First-principles data

formula & symmetry & system & theory & remark & result & observed \\
\hline
rhombohedral Cr$_{2}$CP$_{2}$ & R-3m, #166 & - & vdW-DF-cx & - & density of states within about 0.2 eV of the Fermi level 0.833 states/eV per atom & - \\
InAl6P6As & R3m & - & GFN1-xTB (tight binding) & - & volume 22.1 Å³/atom & - \\
tetragonal RuNi$_{2}$AgAl$_{4}$ & P4/mmm, #123 & - & rev-vdW-DF2 & - & formation energy -0.47 eV/atom & - \\
tetragonal Mg$_{2}$Zr$_{2}$Ga & I4/mmm, #139 & - & PBEsol & - & bulk modulus 70 GPa & - \\
B2NAs & R3m & - & HSE06 & doubtful & computed smallest direct gap 0.701 eV & - \\
tetragonal Al$_{4}$NPAs$_{2}$ & P-42m, #111 & ε$_{biax}$ = -1% in the (001) plane & HSE06 & - & computed band gap 0.50 eV & - \\
cubic MnCoNiIn & F-43m, #216 & - & r²SCAN & - & lowest optical phonon at the zone centre (negative if imaginary) 196.3 cm⁻¹ & - \\
cubic MnRuCoAl & F-43m, #216 & - & HSE06 & - & density of states within about 0.2 eV of the Fermi level 0.531 states/eV per atom; spin polarisation near the Fermi level -24.64 %; largest spin moment on one atom 4.054 μB & - \\
CaO & - & - & HSE12 & - & computed smallest direct gap 6.258 eV & smallest direct gap = 6.88 eV (NaCl structure, 2 K, at X) \\
cubic ScTiMn$_{4}$ & F-43m, #216 & - & optB88-vdW & - & formation energy -0.25 eV/atom & - \\
tetragonal BaPd$_{2}$Ag$_{4}$ & I4/mmm, #139 & - & PET-OMAD-S (machine-learned potential) & without LO-TO splitting & highest zone-center phonon 192 cm-1 & - \\
tetragonal YRuZn$_{2}$ & I4/mmm, #139 & - & PET-OMAD-S (machine-learned potential) & without LO-TO splitting & highest zone-center phonon 240 cm-1 & - \\
monoclinic BaSrPdPtH$_{8}$ & Cm, #8 & - & HSE06 & doubtful: it includes the strain energy of another functional's geometry & energy of mixing from Ba2PdPtH8 and Sr2PdPtH8 in the C2/m structure 1.997 meV/atom & - \\
monoclinic Ba$_{2}$SrCu$_{3}$O$_{6}$ & C2/m, #12 & ε$_{biax}$ = +0.8% in the (100) plane & HSE06 & - & density of states within about 0.4 eV of the Fermi level 0.150 states/eV per atom; energy relative to the unstrained cell 1.294 meV/atom; mean in-plane stress, positive in tension 1.779 GPa & - \\
tetragonal ordered MgS$_{0.5}$Se$_{0.5}$ & P-4m2, #115 & +2.4% uniaxial strain parallel to [001] & r²SCAN & - & lattice constant a 4.061 Å; lattice constant c 5.926 Å; density 2.713 g/cm³; mean distance to the nearest neighbour 2.493 Å; shortest distance from S to its first shell of neighbours 2.471 Å; longest distance from S to its first shell of neighbours 2.471 Å & - \\
phi-AgIn2 & I4/mcm & -4.5% biaxial strain in the (110) plane, other dimensions held & HSE06 & - & lowest optical phonon at the zone centre (negative if imaginary) 56.91 cm⁻¹ & - \\
Sr2MgAu & R3m & - & PBEsol & - & resistivity at 300 K 26.5 μΩ cm & - \\
cubic Y$_{4}$CuIr$_{3}$ & Im-3m, #229 & - & r2SCAN+rVV10 & - & density of states within about 0.4 eV of the Fermi level 0.463 states/eV per atom & - \\
MoNi5 & Cmmm & - & r²SCAN & - & lowest optical phonon at the zone centre (negative if imaginary) 168.2 cm⁻¹ & - \\
TaAu3 & I4/mmm & - & N12 & - & volume 17.1 Å³/atom & - \\
γ-MoC & - & ε$_{biax}$ = +2% in the (10-10) plane & HSE06 & - & density of states within about 0.2 eV of the Fermi level 0.155 states/eV per atom; mean Fermi velocity 6.102 10⁵ m/s; energy relative to the unstrained cell 20.09 meV/atom; mean in-plane stress, positive in tension 15.98 GPa & - \\
trigonal SrGa$_{2}$Ge$_{2}$ & P-3m1, #164 & - & HSE06 & - & volume 23.4 Å³/atom & - \\
Ta3Nb & Cmcm & - & PET-OMAD-S (machine-learned potential) & - & formation energy 0.00 eV/atom & - \\
SnSiGe2 & R3m & at 1 GPa & HSE06 & doubtful & computed smallest direct gap 0.312 eV & - \\
monoclinic BeCd$_{3}$Te$_{3}$S & Cm, #8 & - & PBEsol & - & bulk modulus 50 GPa & - \\
hexagonal Mo$_{3}$Rh$_{2}$Co & P-6m2, #187 & under 4 GPa & PBEsol & - & magnetic moment 0.06 μB/atom & - \\
Sr2BaGa & P4mm & - & PBEsol & - & volume 41.2 Å³/atom & - \\
monoclinic Mg$_{4}$ZnCdSe$_{6}$ & C2/m, #12 & - & PBEsol & - & volume 20.3 Å³/atom & - \\
stibnite Sb$_{2}$S$_{3}$ & - & uniaxially strained by +2% along [001], zero transverse strain & r2SCAN+D3(BJ) & - & energy relative to the unstrained cell 1.273 meV/atom; uniaxial stress, positive in tension 0.781 GPa & - \\
tetragonal ZrIr$_{2}$Ni & P4/mmm, #123 & - & PBEsol+DMFT & - & largest lasting moment of a d shell in the paramagnet 0.129 μB; largest instantaneous moment of a d shell 1.065 μB; mass enhancement of the quasiparticles 1.177 & - \\
trigonal Na$_{3}$In$_{2}$GaO$_{6}$ & P-31m, #162 & -2% uniaxial strain parallel to [0001] & r²SCAN & - & lattice constant a 5.413 Å; lattice constant c 5.543 Å; density 5.481 g/cm³; mean distance to the nearest neighbour 2.166 Å; shortest distance from In to its first shell of neighbours 2.184 Å; longest distance from In to its first shell of neighbours 2.184 Å & - \\
Heusler NbCo$_{2}$Al & - & +1.6% equibiaxial strain in (001), other strain components zero & r²SCAN & without LO-TO splitting & highest zone-center phonon 314 cm-1 & - \\